BiSb₃Te₆ [P2₁/m] / r2SCAN+rVV10 / field gradient Vzz (Bi) 13.7 ×10²¹ V/m² / field gradient's asymmetry (Bi) 0.56 / quadrupole coupling size (Bi) 140 MHz / highest NQR line (Bi) 22.7 MHz
TaFe₂Pd₉ [P4/mmm] / r²SCAN / field gradient Vzz (Ta) -1.85 ×10²¹ V/m² / field gradient's asymmetry (Ta) 0.11 / quadrupole coupling size (Ta) 142 MHz / highest NQR line (Ta) 30.4 MHz / field gradient Vzz (Fe) 0.47 ×10²¹ V/m² / field gradient's asymmetry (Fe) 0.12
K2AgIrCl6 [R-3] / r2SCAN+rVV10 / field gradient Vzz (K) 0.82 ×10²¹ V/m² / field gradient's asymmetry (K) 0.00 / quadrupole coupling size (K) 1.20 MHz / highest NQR line (K) 0.598 MHz / field gradient Vzz (Ag) 1.00 ×10²¹ V/m² / field gradient's asymmetry (Ag) 0.00
Ca₂Pd₆Zn₉ [P6/mmm] / r²SCAN / field gradient Vzz (Ca) 5.35 ×10²¹ V/m² / field gradient's asymmetry (Ca) 0.00 / quadrupole coupling size (Ca) 5.28 MHz / highest NQR line (Ca) 1.13 MHz
alpha-SrCN₂ / r²SCAN / field gradient Vzz (Sr) -2.99 ×10²¹ V/m² / field gradient's asymmetry (Sr) 0.99 / quadrupole coupling size (Sr) 22.0 MHz / highest NQR line (Sr) 3.36 MHz / field gradient Vzz (C) -4.14 ×10²¹ V/m² / field gradient's asymmetry (C) 0.00
CoFeCrO4 [P4122] / r2SCAN+U / field gradient Vzz (Co) -1.04 ×10²¹ V/m² / field gradient's asymmetry (Co) 0.78 / quadrupole coupling size (Co) 10.5 MHz / highest NQR line (Co) 2.11 MHz / field gradient Vzz (Fe) -1.90 ×10²¹ V/m² / field gradient's asymmetry (Fe) 0.11
Y₅Te₂ [C2/c] / r2SCAN+rVV10 / field gradient Vzz (Te) 5.14 ×10²¹ V/m² / field gradient's asymmetry (Te) 0.91
C₈H₁₆B₂CaN₄ [Ccce] / r2SCAN+rVV10 / field gradient Vzz (Ca) 0.70 ×10²¹ V/m² / field gradient's asymmetry (Ca) 0.06 / quadrupole coupling size (Ca) 0.693 MHz / highest NQR line (Ca) 0.148 MHz / field gradient Vzz (B) 0.51 ×10²¹ V/m² / field gradient's asymmetry (B) 0.92
Ba₂Zn₂GeSi [P4mm] / r²SCAN / field gradient Vzz (Zn) -1.67 ×10²¹ V/m² / field gradient's asymmetry (Zn) 0.63 / quadrupole coupling size (Zn) 4.92 MHz / highest NQR line (Zn) 1.38 MHz / field gradient Vzz (Ge) 0.35 ×10²¹ V/m² / field gradient's asymmetry (Ge) 0.00
ZrMn₂Pt₉ [P4/mmm] / r²SCAN / field gradient Vzz (Zr) -0.80 ×10²¹ V/m² / field gradient's asymmetry (Zr) 0.00 / quadrupole coupling size (Zr) 3.42 MHz / highest NQR line (Zr) 1.03 MHz / field gradient Vzz (Mn) 0.03 ×10²¹ V/m²
Zn₂GaCr₃Te₈ [R3̄m] / r2SCAN+rVV10 / field gradient Vzz (Zn) 0.36 ×10²¹ V/m² / field gradient's asymmetry (Zn) 0.00 / quadrupole coupling size (Zn) 1.05 MHz / highest NQR line (Zn) 0.315 MHz / field gradient Vzz (Ga) -0.46 ×10²¹ V/m² / field gradient's asymmetry (Ga) 0.00
Nb₆RhPd [Pm3̄] / r²SCAN / field gradient Vzz (Nb) 9.73 ×10²¹ V/m² / field gradient's asymmetry (Nb) 0.26 / quadrupole coupling size (Nb) 75.3 MHz / highest NQR line (Nb) 12.5 MHz / field gradient Vzz (Rh) 0.00 ×10²¹ V/m² / field gradient Vzz (Pd) 0.00 ×10²¹ V/m²
TaPt₁₄Cu [P4/mmm] / r²SCAN / field gradient Vzz (Ta) -5.07 ×10²¹ V/m² / field gradient's asymmetry (Ta) 0.00 / quadrupole coupling size (Ta) 389 MHz / highest NQR line (Ta) 83.3 MHz / field gradient Vzz (Cu) 1.02 ×10²¹ V/m² / field gradient's asymmetry (Cu) 0.00
Cs₃AcBi₂Se₆ [C2/m] / r2SCAN+rVV10 / field gradient Vzz (Bi) -1.97 ×10²¹ V/m² / field gradient's asymmetry (Bi) 0.13 / quadrupole coupling size (Bi) 20.1 MHz / highest NQR line (Bi) 3.35 MHz / field gradient Vzz (Ac) 14.4 ×10²¹ V/m² / field gradient's asymmetry (Ac) 0.06
Ag2MnGaS4 [I-4] / r²SCAN / field gradient Vzz (Mn) -0.91 ×10²¹ V/m² / field gradient's asymmetry (Mn) 0.00 / quadrupole coupling size (Mn) 7.24 MHz / highest NQR line (Mn) 2.17 MHz / field gradient Vzz (Ga) -0.39 ×10²¹ V/m² / field gradient's asymmetry (Ga) 0.00
C₁₉H₁₄FNO₂ [P1̄] / r2SCAN+rVV10 / field gradient Vzz (N) -6.03 ×10²¹ V/m² / field gradient's asymmetry (N) 0.01 / quadrupole coupling size (N) 2.98 MHz / highest NQR line (N) 2.24 MHz / field gradient Vzz (F) 27.4 ×10²¹ V/m² / field gradient's asymmetry (F) 0.18